Simulation summary

BaPb2Te3 (P-3m1) / evGW0@PBEsol / calculated lowest direct bandgap: 1.755 eV / optical transition energy (median): 3.361 eV
AlGaS2Se (Cm) / HSE06 / calculated lowest direct bandgap: 2.244 eV / directionally averaged hole effective mass (harmonic mean): 0.777 m_0